Pd replacing Ti in rutile titanium dioxide (charge -2, spin 1, about D2h symmetry, nucleus: Ti with 6 O at 1.86 to 2.01 Å, 2.93 Å from the atom with the most spin, mean of 2 alike) was studied in DFT-HSE06 (remark: hardly checked against measurements for such a metal; the orbital term is left out, and may be large), where its dipolar hyperfine constant T for ⁴⁷Ti (A∥ = a_iso + 2T) equals 0.13 MHz.